Within rev-vdW-DF2, the band of the Si-O stretch of OH bonded to Si (mixed with the motion of the slab's own bonds; the lower in wavenumber of 2 such; 2 modes per cell) at the reacting site after the step O-H* + SiMe2(NMe2)2 → O-SiMe2(NMe2)* + HNMe2 on α-cristobalite SiO2(101) with 4.9 single silanols per nm² (1.6 nm² cell) (remark: not checked against measurements; the product may have lower forms) is found to have an infrared intensity (per cell, field normal to the surface) of 99 km/mol.